| Formula | Space group | Theory | Remark | Formation energy referenced to the Pm phases of CdHgZn₂Te₄ and CdHgZn₂Se₄ [meV atom⁻¹] |
|---|---|---|---|---|
| CdHgZn2Te2Se2 | Pm | PBEsol+D3(BJ) | doubtful: it includes the strain energy of another functional's geometry | 11.50 |